{"formula": "amorphous InGaZnO4 (cooled at 3 K/ps)", "case": "O atom (bonded to 1 In, 1 Ga and 2 Zn; to 1 In, 1 Ga and 1 Zn without the defect; 3.18 Å from the defect) at an O vacancy (charge 0; the missing O was bonded to 2 Ga and 1 Zn; nearest metals Zn at 1.4 Å, Ga at 1.6 Å, Ga at 2.6 Å, Ga at 3.2 Å and Zn at 3.5 Å)", "xc": "LAK on r2SCAN geometries", "remark": "such values missed their lab check; a learned potential made the glass; the sign means little, as η is near 1", "quadrupole coupling C_Q of ¹⁷O [MHz]": -2.53}